Within harmonic transition-state theory on r2SCAN+rVV10//rev-vdW-DF2, the reaction Al(CH₃CH(CH₂)CH₃)3I* → Al(CH₃CH(CH₂)CH₃)3* + I* on Al/Cu-terminated η2-CuAl(001) (axes b < c < a) (remark: the same calculation in rev-vdW-DF2 missed its lab check on barriers; a pose with a barely broken bond is lower) is found to have a common logarithm of the rate constant of the back reaction in s⁻¹ per site, at 300 °C and unit coverages of 7.0.

Within harmonic transition-state theory on optB88-vdW//rev-vdW-DF2, the reaction H2O* + O* → 2 OH* on Al/Co-terminated CoAl(110) precovered with 6.6 AlCl per nm² (supercell area of 0.91 nm²) (remark: the same calculation in rev-vdW-DF2 missed its lab check on clean surfaces' barriers) is found to have a common logarithm of the rate constant of the back reaction in s⁻¹ per site, at 300 °C and unit coverages of 9.0.

the splitting of adsorbed H₂ into 2 adsorbed hydrogen atoms on the silicon-terminated (112) face of tetragonal WSi₂ already carrying 9.6 hydrogen atoms per square nanometer (supercell area of 1.24 nm²) was studied in harmonic transition-state theory on rev-vdW-DF2 (remark: this method missed its lab check on clean surfaces' barriers; the layer rearranges into a higher form than its reference, and a lower one may exist), where its common logarithm of the rate constant of the back reaction in s⁻¹ per site, at 300 °C and unit coverages equals 2.0.

Within harmonic transition-state theory on RPBE//rev-vdW-DF2, the reaction Cu(dmap)2* → Cu(dmap)* + dmap* on Al-terminated θ-CuAl2(001) precovered with 10.9 O per nm² (1.83 nm² cell, dmap: 1-dimethylamino-2-propoxide) (remark: the surface itself rearranges; the layer rearranges into a lower form than its reference; the layer has a lower arrangement that the search missed; the layer rearranges into a higher form than its reference, and a lower one may exist) is found to have a common logarithm of the rate constant of the back reaction in s⁻¹ per site, at 300 °C and unit coverages of -13.8.

Within harmonic transition-state theory on rev-vdW-DF2, the reaction Al(CH3)3* → Al(CH3)2* + CH3* on Al-terminated RuAl(100) precovered with 1.9 dmbd per nm² (1.61 nm² cell, dmbd: 2,3-dimethylbutadiene) (remark: this method missed its lab check on clean surfaces' barriers; the program warned about an electronic state) is found to have a common logarithm of the rate constant of the back reaction in s⁻¹ per site, at 300 °C and unit coverages of 1.7.

O abstraction from O₃* forming O₂* and O* on Ir(111) functionalized with 1.9 acac per nm² (1.61 nm² cell, acac: acetylacetonate) was studied in harmonic transition-state theory on RPBE//rev-vdW-DF2 (remark: an adsorbed state may be short-lived; no saddle was found on the path), where its common logarithm of the rate constant of the back reaction in s⁻¹ per site, at 300 °C and unit coverages equals -4.4.

Within harmonic transition-state theory on optB88-vdW//rev-vdW-DF2, the reaction Ti(Cp)* → Ti(cyclo[CCHCHCHCH])* + H* on Si/Ti-terminated Ti5Si3(0001) (remark: the same calculation in rev-vdW-DF2 missed its lab check on barriers; the program warned about an electronic state) is found to have a common logarithm of the rate constant of the back reaction in s⁻¹ per site, at 300 °C and unit coverages of 0.6.

the surface reaction MoOCl₄* + SiI₃* → MoOCl₃* + SiClI₃* on the Si-terminated (10-11) surface of hexagonal MoSi₂ was studied in harmonic transition-state theory on optB88-vdW//rev-vdW-DF2 (remark: the same calculation in rev-vdW-DF2 missed its lab check on barriers; the surface itself rearranges; the path may rise further; only an estimate, as no saddle converged; further bonds break past the saddle), where its common logarithm of the rate constant of the back reaction in s⁻¹ per site, at 300 °C and unit coverages equals 0.9.

the reaction Al(Me-amd)I2* → Al(Me-amd)I* + I* on Al-terminated NiAl(100) (Me-amd: N,N'-dimethylacetamidinate) was studied in harmonic transition-state theory on optB88-vdW//rev-vdW-DF2 (remark: the same calculation in rev-vdW-DF2 missed its lab check on barriers; close to its periodic image, so may depend on the cell's size; no saddle was found on the path), where its common logarithm of the rate constant of the back reaction in s⁻¹ per site, at 300 °C and unit coverages equals 9.3 and its log10 of the reactive sticking probability at 300 °C equals 0.0.

the dissociation of adsorbed SiH₄ into adsorbed SiH₃ and H on the F-covered, Si-terminated Mo₃Si(110) surface (17.7 F nm⁻²) (supercell area of 1.35 nm²) was studied in harmonic transition-state theory on r2SCAN+rVV10//rev-vdW-DF2 (remark: the same calculation in rev-vdW-DF2 missed its lab check on clean surfaces' barriers; the surface itself rearranges; the layer rearranges into a higher form than its reference, and a lower one may exist; the barrier may be too high, as the path starts above the reactants' lowest state), where its common logarithm of the rate constant of the back reaction in s⁻¹ per site, at 300 °C and unit coverages equals 7.7.

Within harmonic transition-state theory on optB88-vdW//rev-vdW-DF2, Ni(CO)₃* → Ni(CO)₂* + CO* on Al-terminated Ni₂Al₃(10-11) (remark: the same calculation in rev-vdW-DF2 missed its lab check on barriers) is found to have a common logarithm of the rate constant of the back reaction in s⁻¹ per site, at 300 °C and unit coverages of 4.0.

Within harmonic transition-state theory on rev-vdW-DF2, the reaction Ru(cymene)* → Ru(cyclo[C(CH(CH3)2)CHCHC(CH2)CHCH])* + H* on Ru(0001) (cymene: p-cymene) (remark: this method missed its lab check on barriers; an adsorbate's ring lies on the surface, and has nearly left its metal) is found to have a common logarithm of the rate constant of the back reaction in s⁻¹ per site, at 300 °C and unit coverages of 1.2.